Simulation summary

We ran RPBE ΔSCF on r²SCAN+rVV10 geometries on a Nb atom (in Cl2Nb; bonded to 2 Cl, and to 4 Mo of the surface) of reacted NbCl5 (split into Cl2Nb (on Mo) and 3 × Cl (on Mo)) on pristine molybdenum (110) substrate (surface coverage 0.89 nm⁻²) (remark: not checked against measurements; other products may be lower; less sure for a transition metal in a compound) and found that its E_B(Nb 3d5/2) + Φ(adsorbate-free surface) − E_B(Nb 3d5/2 of Nb bonded to 5 Cl in gas-phase NbCl5) is -6.45 eV.